When Sr4Co2Fe2O11 (R-3m) is calculated with r2SCAN, the largest atomic moment is 3.62 μB, the magnetisation is 0.00 T and the lead of parallel spins over the best other order is -308 meV per magnetic atom.

When NiV(BO3)2 (R-3) is calculated with r²SCAN+U, the largest atomic moment is 1.72 μB, the magnetisation is 0.00 T and the lead of parallel spins over the best other order is -16.7 meV per magnetic atom.